formula, symmetry, system, theory, remark, result
non-crystalline InGaZnO4, -, "In atom (bonded to 5 O; 3.60 Å from the defect) at an O vacancy holding two H (charge +2; as one H on metal and a hydroxyl; the missing O was bonded to 1 In and 2 Ga; nearest metals Ga at 1.9 Å, Ga at 2.1 Å, In at 2.3 Å, Zn at 2.9 Å and Zn at 3.1 Å)", r²SCAN, "not checked against measurements; a learned potential made the glass; includes a lasting rearrangement of the glass; without the cell's charged background, about 0.2 eV higher per unit of positive charge; with the core hole its sign may differ", initial-state In 1s binding-energy shift (relative to its element's mean in the defect-free film) 0.26 eV; initial-state In 1s binding-energy shift (relative to the same atom without the defect) -0.25 eV
C + Mo system (two neutral atoms in free space), -, "lowest electronic state found, positive when Mo carries the partial positive charge", scalar-relativistic r2SCAN, -, dipole moment (0.4 Å apart) 0.59 D; dipole moment (0.45 Å apart) 0.93 D; dipole moment (0.5 Å apart) 1.24 D; dipole moment (0.6 Å apart) 1.81 D; dipole moment (0.7 Å apart) -0.85 D; dipole moment (0.8 Å apart) 1.79 D
gas-phase ion-pair formation e⁻ + GeH3(OtBu) → GeH2(OtBu)⁺ + H⁻ + e⁻, -, -, r2SCAN-D4//ωB97X-D3(BJ), not checked against measurements, thermochemical threshold energy at 0 K 9.72 eV
interstitial O in amorphous In-Zn oxide (In:Zn = 1:1), -, "charge -2, as an oxide ion, with O bonded to Zn at 1.95 Å, Zn at 2.05 Å, In at 2.11 Å, In at 2.20 Å", r²SCAN, a learned potential made the glass, "highest harmonic wavenumber of the defect's atoms, with the host held 543 cm-1; Bader charge of that O -1.28 e"
β-Si3N4(0001) with 6.0 OH and 6.0 NH per nm², -, "reaction Mo(CO)6 → Mo(CO)5* + CO, 1.50 nm² cell", HSE06-D3(BJ)//r2SCAN+rVV10, not checked against measurements; the slab has a lower form, reaction energy (from the separated reactants to the adsorbed products) 0.38 eV; reaction energy (from the separated reactants to the separated products) 0.47 eV; desorption energy of the gaseous product 0.09 eV
initially clean m-ZrO2(-111) with an adsorbed HF density of 5.3 × 10¹⁴ cm⁻², -, 1.33 nm² surface cell, r2SCAN+rVV10, "a rebuilt layer, which a real surface needn't reach; from a provisional projection", mean ICOHP of the intact back bonds to Zr before the modification (lifted surface O bonded to 2 H of the added atoms) -3.83 eV; mean ICOHP of the intact back bonds to Zr after the modification (lifted surface O bonded to 2 H of the added atoms) -3.06 eV
gas-phase reaction MoOCl3 → MoCl3 + O, -, -, PBE0-D3(BJ), not checked against measurements, reaction enthalpy at 298 K 567.3 kJ/mol; reaction entropy at 298 K and 1 bar 131 J/(mol K)
"a 4-atom Ag cluster on a free monolayer of MoS2, with one top S in 16 missing", -, unreacted with the surface, GGA-PBEsol, the same calculation in r2SCAN+rVV10 missed its lab check; the flat form isn't level, energy of the heaped or upright form less the flat-lying form -0.37 eV
elementary step CH3C(CH)C(CH)CH3* + * → CH3C(C)C(CH)CH3* + H* on Ru(10-11), -, -, RPBE//rev-vdW-DF2, not checked against measurements, reaction energy (each species adsorbed separately) -0.66 eV
polar orthorhombic (Pca21) ZrO2 with Ca on 3.12% of the cation sites and compensating vacancies on 1.56% of the O sites, -, "(001) film at -2% biaxial strain, one quasi-random Zr31CaO63 cell, single domain, axis 1 the long one and 3 along the polarization as counted from fluorite", r2SCAN+rVV10, not checked against measurements, elastic constant C11 423 GPa; elastic constant C22 376 GPa; elastic constant C33 399 GPa; elastic constant C23 144 GPa; elastic constant C13 138 GPa; elastic constant C12 195 GPa
the gas-phase abstraction HfI4 + SiH3 → HfI3 + SiH3I, -, -, ωB97X-D3(BJ), -, Hirshfeld charge on the Hf in the first product 0.37 e; Si-I distance (new bond in the second product) 2.42 Å; Si-I Mayer bond order (new bond in the second product) 1.14; Hirshfeld charge on the Si in the second product 0.28 e
reactant complex of the gas-phase abstraction WH2Cp2 + Cl → WHCp2 + HCl, -, doublet state, ωB97X-D3(BJ), -, entropy at 298 K and 1 bar relative to the separated reactants -109.5 J/(mol K); W-Cl distance (additional bond between the two reactants) 2.99 Å; W-Cl Mayer bond order (additional bond between the two reactants) 0.56; total Hirshfeld charge on the first reactant's atoms 0.48 e; net spin population on the first reactant's atoms 0.78
gaseous benzotriazole, -, "C atom (bonded to H and 2 C; C-C 1.38 to 1.40 Å), isolated-molecule calculation", r2SCAN ΔSCF on r2SCAN+rVV10 geometries, -, "core-level C 1s binding energy (from the vacuum level, calibrated to one measured line) 290.57 eV; core-level C 1s binding-energy shift (relative to C bonded to 4 H in gaseous CH4) -0.27 eV; initial-state part of the C 1s shift (relative to C bonded to 4 H in gaseous CH4) 1.19 eV; final-state (screening) part of the C 1s shift (relative to C bonded to 4 H in gaseous CH4) -1.46 eV"
4H-SiC, "P63mc, #186", "vacancy–fluorine complex (V_Si–F_C), hk configuration, Si(h) and C(k) sites, total magnetic moment 1 μ_B for q = +2 and 2 μ_B for q = +1", HISS, may be a broken-symmetry spin state; such values missed their lab check, vertical emission energy if radiative (electron capture at charge +2) 2.14 eV; vertical photoionization energy (electron release from charge +1) 2.74 eV; vertical emission energy if radiative (hole capture at charge +1) 0.94 eV; vertical photoionization energy (hole release from charge +2) 1.54 eV
wurtzite GaN, -, "interstitial cobalt atom (Co_i), most stable configuration on the diffusion path", r²SCAN, the supercell may bias an open shell's anisotropy; not checked against measurements, "lowest principal value of the elastic dipole (positive if it expands the crystal) (charge +2, Fermi level at the valence band top) 9.3 eV; middle principal value of the elastic dipole (positive if it expands the crystal) (charge +2, Fermi level at the valence band top) 17.4 eV; highest principal value of the elastic dipole (positive if it expands the crystal) (charge +2, Fermi level at the valence band top) 17.4 eV"
OH on Se's site in free-standing monolayer 1T-HfSe2, -, -, HSE, -, most stable charge with Fermi level in mid gap 1 e; highest stable charge 1 e; lowest stable charge -1 e
a-In–Ga–Zn–O with cation ratio In:Ga:Zn = 3:1:2, -, "Zn atom (bonded to 4 O; 3.76 Å from the defect) at an O vacancy (charge +2; the missing O was bonded to 1 In, 1 Ga and 2 Zn; nearest metals Zn at 2.0 Å, Zn at 2.3 Å, In at 2.6 Å, Ga at 2.6 Å and In at 3.3 Å)", HSE06 on r2SCAN geometries, such values missed their lab check; a learned potential made the glass, quadrupole coupling C_Q of ⁶⁷Zn -29.9 MHz
α-quartz SiO2, "P3221, #154", "nitrogen–aluminum complex (N_O–Al_Si), charge 0, spin 1, about C1 symmetry, nucleus: Al with 3 O at 1.69 to 1.70 Å and 1 N at 1.93 Å, part of the defect, 1.93 Å from the atom with the most spin", HSE, the isotropic part lacks core polarization, principal ²⁷Al hyperfine value (smallest in size) -13.3 MHz; principal ²⁷Al hyperfine value (middle in size) -16.7 MHz; principal ²⁷Al hyperfine value (largest in size) -17.0 MHz
pristine (-111) facet of m-HfO2, -, "F atom (bonded to C; one of 6 alike) of intact adsorbed octafluorocyclobutane, coverage 0.76 × 10¹⁴ cm⁻²", r2SCAN ΔSCF on r2SCAN+rVV10 geometries, "its lab check passed, but had no case like this", "core-level F 1s binding energy (from the vacuum level of the adsorbate-free surface, calibrated to one measured line) 694.44 eV"
H3PO4-assisted hydrolysis of the B-O bond in B(OH)2-OSi(OH)3 (a borosilicate glass cluster model) in aqueous solution, -, "3 added explicit waters, c(etchant) = 1 mol/L, along the associative path", ωB97M-V/SMD//B3LYP-D4, this method missed its lab check, "Gibbs energy of the reactant complex relative to the separated reactants (25 °C) 18.1 kJ/mol; Gibbs energy of the first transition state relative to the separated reactants (B-O forms, 25 °C) 41.3 kJ/mol; Gibbs energy of the first intermediate relative to the separated reactants (adduct, 25 °C) 38.6 kJ/mol; Gibbs energy of the second intermediate relative to the separated reactants (adduct, 25 °C) 55.9 kJ/mol; Gibbs energy of the product complex relative to the separated reactants (25 °C) 31.7 kJ/mol"
"Cl-covered Cu(111) at a coverage of 6.1 Cl atoms/nm², starting from the clean surface", -, "removal of one surface atom as CuCl(g), 0.66 nm² surface cell", RPBE//r2SCAN+rVV10, not checked against measurements; an upper bound, "removal energy (at the easiest site found, with any ligands taken from the surface) 2.65 eV"
TaN, "P-6m2, #187", "vacancy-assisted silver migration, on the Ta sublattice, in a pair with one Ta vacancy", optB86b-vdW on r2SCAN geometries, not checked against measurements, solute-vacancy binding energy (positive if they attract) 0.64 eV
O at the Ta-terminated Cu(111)/B1-TaN(111) coincidence interface, -, "1 solute per 0.72 nm², 13:9 surface unit cell match, twist angle 13.9°, TaN strain -2.3% and -2.3%", r²SCAN, "this method missed its lab check; an idealized interface, with no sites tried inside the TaN; the partner has distorted; the conductor would break within itself first", Rice-Wang change in the work of separation per solute atom (negative if embrittling) (solute on the Cu fracture surface) 1.06 eV; change in the work of separation per area (solute on the Cu fracture surface) 0.24 J/m²
formation of one Al adatom and one surface-bound acac ligand from Al(acac) adsorbed on Ir(111), -, acac: acetylacetonate, rev-vdW-DF2, this method puts whole depositions too far uphill, reaction energy (each species adsorbed separately) 1.48 eV